Simulation summary

RbCu2TaSe4 in Ama2 | DD-r2SCANH with spin-orbit coupling | calculated band gap E_g 3.03 eV
HfZnAl2 in P4/mmm | DFT-r2SCAN | magnetization M 0.00 Bohr magnetons per atom
ScNiBC in P4/nmm | r2SCAN, Reuss's bound at 300 K | B_R (300 K, r2SCAN) 178.7 GPa
CaZn3O4 in Cm | DFT-r2SCAN | max. principal κ_L (300 K, BTE, r2SCAN) 12.66 W/(m·K)
BiRuTe in P2_1/c, temperature: 600, bands: hse06, carriers: electrons, doping: 19 | r2SCAN's bands fitted to HSE06's (without spin-orbit coupling) | input band gap at the HSE06 level 0.80 eV
LaPdSi2 (001) in Cmcm | DFT-r2SCAN | surface energy 1.15 J m⁻²
YScSe3 in Cmcm | DFT-r2SCAN | shear modulus G 31 GPa | Young's modulus E 82 GPa
perovskite BaSnO3 | perturbation theory (r2SCAN) | high-frequency dielectric constant used as input to AMSET 4.3
Sb2TeS2 in C2/m | Boltzmann equation in r2SCAN+rVV10 | coherence fraction κ_C/(κ_P + κ_C) at 300 K from r2SCAN BTE calculations 18.69 % | r2SCAN BTE mode-averaged phonon linewidth normalized by frequency at 300 K 7.97 % | average lattice thermal conductivity at 300 K from the Boltzmann transport equation with r2SCAN 1.05 W/(m·K)
SrZn2O3 in Pmn2_1 | DFT-r2SCAN | incompressibility 111 GPa
Bi5Ga2O12 in C2/m | r2SCAN, for the best-conducting or the mean polarisation (remark: above a zero of ε1 at 0.59 eV that is too damped to count) | lowest plasmon energy ħω_p (highest-conductivity or averaged polarization) 19.38 eV
ZnCr2Te4 in Fd-3m | DFT-r2SCAN | average 400–700 nm optical absorption per particle volume for a small spherical nanoparticle in water 10.7 μm² per μm³
Bi10Se3 in R-3m | Boltzmann equation in r2SCAN+rVV10 (remark: without scattering by electrons; metallic, and in good metals electrons carry most of the heat; the lattice part leaves out scattering by electrons, so may be too high) | average lattice thermal conductivity at 300 K from the Boltzmann transport equation with r2SCAN 1.33 W/(m·K)
tetragonal ZrO2 (001) | r2SCAN+rVV10 | surface energy 1.66 J m⁻² [measured: ZrO2 (tetragonal, P42/nmc): mean surface energy 0.9 J/m² (nanostructure, surface enthalpy, nanocrystalline samples, area from XRD crystallite size, oxide melt solution calorimetry)]
In4PbBi3 in I4/mcm | r2SCAN+rVV10 | incompressibility 46 GPa
K2CuSb in Cmcm | HSEsol | formation energy from the elements -0.39 eV per atom
orthorhombic ZnSnN2 in Pna2_1 | AMSET without the carriers' screening of phonons (r2SCAN's bands fitted to HSE06's, with spin-orbit coupling) | electron mobility at 300 K (AMSET) 2114 cm²/(V s) | (S²σ)_max (n-type, T = 300 K, AMSET) 5.2 μW/(cm K²) | n-type Seebeck coefficient S (10¹⁹ cm⁻³, 300 K, AMSET) -72 μV K⁻¹ | peak dimensionless figure of merit for electron carriers at 300 K with an assumed phonon thermal conductivity κ_ph 0.15 | AMSET-calculated n-type mobility at 300 K along the axis with the second-highest mobility 2077 cm²/(V s) | electron POP scattering rate at 300 K (undoped crystal) 5.1 per ps [measured: ZnSnN2 (phase not stated): electron mobility 10 cm²/(V s) (highest obtained, unintentionally n-type, defective film on yttria-stabilized zirconia)]
Sr2Al in C2/m | r2SCAN, from the Fermi surface | mean plasma frequency 2.19 eV
Fe3Ir8 in C2/m, (31-2) surface | DFT-r2SCAN | vacuum work function 5.25 eV
Ca3Al3N5 in P-1 | DD-RSH-CAM | calculated DD-RSH-CAM band gap 4.37 eV
InMoO3 in P-1 | DFT-r2SCAN | atomic volume 12.5 Å^3/atom
LiSn (111) in Fd-3m | r2SCAN+rVV10 | surface energy 0.36 J m⁻²
Li4Sn2H in Cmmm | DFT-r2SCAN | density 3.82 g cm⁻³ | decomposition energy (negative if stable) 12 meV per atom | crystal binding energy relative to isolated atoms 2.56 eV per atom | electronic density of states at the Fermi level N(E_F) 0.12 per eV per atom
α-SnO | r2SCAN0 | calculated minimum vertical gap between the valence and conduction bands 3.65 eV | density 6.32 g cm⁻³ [measured: smallest direct gap 2.27 eV, density 6.45 g/cm³ (given as specific gravity)]
τ-Ni20Al3B6 | DFT-r2SCAN | density 7.84 g cm⁻³ | decomposition energy (negative if stable) -18 meV per atom | crystal binding energy relative to isolated atoms 5.26 eV per atom | electronic density of states at the Fermi level N(E_F) 0.44 per eV per atom
Ni3InH in Pm-3m | DFT-r2SCAN | formation energy from the elements -0.14 eV per atom
Zn4Ta2O9 in P-3c1 | DFT-r2SCAN | formation energy from the elements -2.30 eV per atom
CaMnO2 in R-3m | DFT-r2SCAN | atomic volume 12.2 Å^3/atom
TiMoB in Cmcm | DFT-r2SCAN | shear modulus G 133 GPa | Young's modulus E 336 GPa
CuZnGaTe3 in Cm | Boltzmann equation in r2SCAN+rVV10 | coherence fraction κ_C/(κ_P + κ_C) at 300 K from r2SCAN BTE calculations 0.53 % | lattice thermal conductivity anisotropy ratio κ_max/κ_min at 300 K (BTE, r2SCAN) 1.19 | 300 K lattice thermal conductivity (LTC) in the lowest-κ direction from r2SCAN Boltzmann transport calculations 10.85 W/(m·K) | r2SCAN BTE mode-averaged phonon linewidth normalized by frequency at 300 K 1.08 % | mean phonon thermal conductivity κ_ph at 300 K calculated using r2SCAN with van der Waals corrections 11.81 W/(m·K)
PdAuO2 in C2/m | DFT-r2SCAN | atomic volume 13.9 Å^3/atom
alpha-Sr3(PO4)2 in R-3m | TASK | calculated difference between the minimum direct gap and the fundamental gap with the TASK functional 0.00 eV